Simulation summary

gas-phase dissociation InH2(OiPr) → InH(OiPr) + H
functional: r²SCAN-D4//ωB97X-D3(BJ)
remark: not checked against measurements
bond dissociation energy (BDE) at 0 K: 2.78 eV

the gas-phase dissociation RuOBr2 → RuBr2 + O
functional: ωB97M-V//ωB97X-D3(BJ)
remark: not checked against measurements; unsure, as CCSD(T) disagrees; a ground state's spin is unsure
bond dissociation energy (BDE) at 0 K: 4.09 eV